{"compound": "bare 4H-SiC(11-20) with adsorbed O3", "system": "coverage 0.93 per nm², reacted: split into 3 × O (on Si), 2 O-O bonds opened", "method": "r2SCAN+rVV10", "remark": "this method missed its lab check; other products may be lower", "reaction energy for chemisorption from the gas, with reaction at the surface (negative = exothermic) [eV]": -10.39}
{"compound": "clean (001) surface of GaAs in the c(4×4)α reconstruction", "system": "reaction H2O(g) → OH* + H* (dissociative adsorption; OH goes to the Ga atom and H to the As atom) at the two atoms of one dimer (bare Ga and bare As), dimer in the middle position of its block, in-plane cell area 1.28 nm²", "method": "RPBE//r2SCAN+rVV10", "remark": "r2SCAN+rVV10 missed its lab check on barriers", "ΔE‡ (from the adsorbed state) [eV]": 1.38, "saddle-point energy relative to the separated reactants [eV]": 1.12, "reverse barrier [eV]": 0.97}